Calculated properties

We ran r²SCAN on In on Hf's site next to La on Hf's site in monoclinic HfO2 (P21/c) and found that its E_bind (> 0 is attractive) for In_Hf (q = -1) + La_Hf (q = -1) -> (In_Hf-La_Hf) (q = -2) is -0.09 eV.